DFT results

DFT (r2SCAN) run on Hf6Pt8C3 (space group P-3), no spin finished: energy of formation = -0.83 eV/atom
DFT (r2SCAN) run on Ir3PtSb4 (space group P63/mmc) finished: calculated band gap = 0.00 eV
r2SCAN+rVV10 run on AlSe (space group P63/mmc) finished: shear modulus = 18 GPa, Young's modulus = 46 GPa
r2SCANh run on Zn16ReP7N24 (space group Pm) finished: volume = 10.6 Å³/atom
DFT (r2SCAN) run on BaGeP2 (space group P41212) finished: density = 4.32 g/cm³, energy above competing phases = 24 meV/atom, cohesive energy = 3.92 eV/atom
r2SCAN+rVV10 run on LiBa4BiTe3 (space group Pnma), (100) surface finished: surface energy = 0.52 J/m2
hybrid DFT (HSE06) run on La3O4(NO3) (space group Cmmm) finished: calculated least direct gap = 3.44 eV
DFT (r2SCAN) run on Ti2NbBC2O (space group P-3m1), (0001) face finished: surface energy = 0.06 J/m2